First-principles data

## reaction Mo((CH3)3CN)2(N(CH3)2)2* → Mo((CH3)3CN)2(CH3NCH2)(N(CH3)2)* + H* on Mo(110) precovered with 11.4 Si per nm², 1.75 nm² surface supercell
rev-vdW-DF2 results
remark: this method missed its lab check on clean surfaces' barriers; the surface itself rearranges; the barrier may be too high, as the path starts above the reactants' lowest state
activation energy from the adsorbed reactant: 1.11 eV

## decomposition of adsorbed CCHCHCCHO to adsorbed CHCHCCHO and adsorbed atomic carbon on the Ir(111) surface
RPBE//rev-vdW-DF2 results
activation energy from the adsorbed reactant: 1.14 eV